DFT results

[PBEsol on HSE06 geometries] Al2O3 on As-terminated In0.5Ga0.5As(001), model's 4 As atoms bonded to one Al, one Ga and one In in the In0.5Ga0.5As in a stack (remark: atoms' shifts narrowly missed their lab check; one small model of the interface; the alloy is an ordered stand-in): mean initial-state As 3d binding-energy shift (relative to the mean line inside the In0.5Ga0.5As) = -0.65 eV, lowest initial-state As 3d binding-energy shift (relative to the mean line inside the In0.5Ga0.5As) = -0.83 eV, highest initial-state As 3d binding-energy shift (relative to the mean line inside the In0.5Ga0.5As) = -0.37 eV
[PBEsol on HSE06 geometries] pseudomorphic In0.5Ga0.5As layer on an InP(001) substrate, model's 16 As atoms bonded to three In and one Ga in the In0.5Ga0.5As in a stack (remark: atoms' shifts narrowly missed their lab check; one small model of the interface; the alloy is an ordered stand-in): mean initial-state As 3d binding-energy shift (relative to the mean line inside the In0.5Ga0.5As) = -0.05 eV, lowest initial-state As 3d binding-energy shift (relative to the mean line inside the In0.5Ga0.5As) = -0.05 eV, highest initial-state As 3d binding-energy shift (relative to the mean line inside the In0.5Ga0.5As) = -0.05 eV